Calculated properties

Compound & System & Functional & Remark & Result \\
\hline
a-Al$_2$O$_3$ slab with 7.2 surface OH per nm² & reaction [C2H3O2]* + Ru(EtCp)2 → EtCp* + [C2H3O2]Ru(EtCp)* (Ru(EtCp)2 = bis(ethylcyclopentadienyl)ruthenium) at a full inhibitor layer of acetic acid (bound by AcOH + OH* → C2H3O2* + H2O; 5.4 per nm²), 1.11 nm² supercell, gas pressure 10 Pa & transition-state theory on r2SCAN+rVV10 & not checked against measurements; from a constrained structure, not a true saddle; one patch of a glass that a learned potential made; the reference layer relaxed to a lower form; the slab has a lower form; with estimated vibrations & log10 of the probability of reaction per gas-surface collision at 250 °C -49.0 \\
interstitial O in amorphous InGaZnO4 & at a site where it rests at charge 0 as a peroxide ion, with O bonded to Ga at 1.96 Å, Zn at 2.07 Å, In at 2.38 Å, and O bonded to Ga at 2.05 Å, Ga at 2.12 Å, In at 2.38 Å & HISS & a learned potential made the glass; not checked against measurements, and a related check on crystals missed; a single hole may be bound too weakly; one site in one model; includes a lasting rearrangement of the glass & correlation energy U including structural relaxation -1.04 eV \\
gas-phase reaction MoOF4 + SiF(OSiH3)3 → Mo(OSi(OSiH3)3)F5 & second reactant: a molecular model of a fluoride; surface modeled: silica & transition-state theory with Eckart tunneling on PBE0-D3(BJ)//ωB97X-D3(BJ) (ωB97X-V for some structures) & not checked against measurements & decadic logarithm of the reaction rate constant in cm³ per molecule per second at 100 °C in the high-pressure limit -33.0; decadic logarithm of the reaction rate constant in cm³ per molecule per second at 200 °C in the high-pressure limit -29.4; decadic logarithm of the reaction rate constant in cm³ per molecule per second at 300 °C in the high-pressure limit -27.0; decadic logarithm of the reaction rate constant in cm³ per molecule per second at 400 °C in the high-pressure limit -25.3 \\
SiMe3(NMe2) adsorbed on hydroxylated monoclinic HfO2(001), with 7.6 bridging OH per nm² & molecularly adsorbed at 0.95 per nm² & RPBE-D3//r2SCAN+rVV10 & not checked against measurements & energy of adsorption, negative when adsorption is favorable -0.92 eV \\
α-cristobalite SiO$_2$(101) with a single-silanol density of 4.9 nm⁻² & band of the Si-O stretch of O bonded to Hf and Si (mixed with the Hf-O stretch of O bonded to Hf and Si; one mode per cell) at the reacting site after the step O-HfCl3* + H2O → O-HfCl2(OH)* + HCl (earlier: HfCl4 binds at O-H and loses Cl as HCl), 1.6 nm² surface cell & GGA-PBEsol & the product may have lower forms & bond length averaged over the stretching bonds 1.632 angstrom \\
oxygen vacancy in amorphous mixed In–Zn oxide, metal ratio In:Zn = 1:2 & sample average & r2SCAN + transition-state theory & a learned potential made the glass; not checked against measurements & log₁₀(D / cm² s⁻¹) in charge state +2 at 100 °C -17.3; log₁₀(D / cm² s⁻¹) in charge state +2 at 200 °C -13.9; log₁₀(D / cm² s⁻¹) in charge state +2 at 300 °C -11.8; log₁₀(D / cm² s⁻¹) in charge state +2 at 400 °C -10.3 \\
BHOC(CH3)(CHC(CH3)(O)) adsorbed on Mo(321) & - & rev-vdW-DF2 & - & maximum O-C bond length within the adsorbate 1.44 angstrom; longest carbon-carbon bond length in the adsorbate 1.52 angstrom \\
I⁻ + Mg(NH$_2$)⁺ ion-pair channel of gas-phase MgI(NH$_2$) under electron impact & - & ωB97M-V//ωB97X-D3(BJ) & not checked against measurements & thermochemical onset at 0 K 7.59 eV \\